Computed values

LDA predicts that SbInO₃ in Pnma has a volume of 13.1 Å^3/atom.